According to r²SCAN on r²SCAN+rVV10 geometries, a surface Zn atom (bonded to 3 O, and to S of the adsorbate; level with the adsorbate-free surface's top heavy atom) beside intact adsorbed EtSH on bare wurtzite ZnO(10-10) (coverage 0.75 per nm²) (remark: at best metastable, as a reacted form is lower) has a ground-state Bader charge of Zn of 1.20 e and a Bader charge of Zn with the core hole (hole charge included) of 1.77 e.
According to DFT (r2SCAN), the O atom (of those within 4 Å) whose 1s level changes most at an O vacancy holding one H (charge +1) in amorphous In-Ga-Zn oxide (In:Ga:Zn = 1:3:6) (remark: such values missed their lab check; a learned potential made the glass; some sites include a lasting rearrangement of the glass) has an absolute value of C_Q(¹⁷O), averaged over the 8 sites with 1 Ga + 3 Zn coordination of 3.20 MHz and a mean absolute value of C_Q(O-17) over the 3 sites bonded to 1 In, 1 Ga plus 2 Zn of 2.50 MHz.